First-principles data

the Y₁₁Mg₉Co₄(100) surface [Cmmm, #65] was studied in r2SCAN, where its surface energy γ equals 1.0 J m⁻².
Within r²SCAN+rVV10, CuPtSbS₂ [Cmc2₁, #36] is found to have a mass per unit volume of 7.81 g/cm³, a ΔE vs. competing phases of -31 meV per atom, an atomization energy per atom of 4.30 eV per atom and an electronic DOS g(EF) of 0.06 per eV per atom.
K₂Cu₂ThS₄ [C2/m, #12] was studied in r2SCAN, where its volume equals 23 Å³/atom.
Ca₃Ga₃N₅ [P1̄, #2] was studied in PBEsol, where its area-averaged γ of the equilibrium crystal shape (ECS) equals 1.10 J m⁻², its fraction of the Wulff shape covered by the predominant {hkl} family equals 19 %, its flatness of the equilibrium crystal habit equals 1.06, its Wulff shape elongation equals 1.29, its Wulff shape sphericity Ψ equals 0.91 and its formation energy ΔEf for a 5 nm crystallite equals -0.648 eV per atom.
ordered CuIn₀.₅Al₀.₅Se₁.₅S₀.₅ [P1, #1] was studied in the study of doping limits (r²SCAN, against HSE06's band edges), where its EC − EF at the n-type doping limit equals 0.40 eV and its p-type pinning energy relative to the VBM equals -0.12 eV.
Within r2SCAN, the Pd₂MnSn(110) surface [Fm3̄m, #225] is found to have a surface energy γ of 1.1 J m⁻².
the Cs₂UF₇(102̄) surface [P2₁/c, #14] was studied in r²SCAN+rVV10, where its valence band maximum below the vacuum level equals 6.5 eV.
Within r2SCAN, Sr3Ni7N4 [Immm] is found to have a shear modulus of elasticity of 43 GPa and a Young's modulus of elasticity of 113 GPa.
Sn₂Te₂Se [R3̄m, #166] was studied in LDA, where its area-averaged γ of the equilibrium crystal shape (ECS) equals 0.30 J m⁻², its fraction of the Wulff shape covered by the predominant {hkl} family equals 43 %, its flatness of the equilibrium crystal habit equals 2.313, its Wulff shape elongation equals 1, its Wulff shape sphericity Ψ equals 0.82 and its formation energy ΔEf for a 5 nm crystallite equals -0.181 eV per atom.
YAl2N3 [Cmc21] was studied in r2SCAN, where its shear modulus of elasticity equals 82 GPa and its Young's modulus of elasticity equals 214 GPa.
Within r²SCAN+rVV10, the Bi₂₄PdTe₂₃Se₂₄(101̄) surface [P1, #1] is found to have a surface energy γ of 0.4 J m⁻².
Within r²SCAN+rVV10, LaZrRh [I4/mmm] is found to have a net spin moment of 0.0 Bohr magnetons per atom.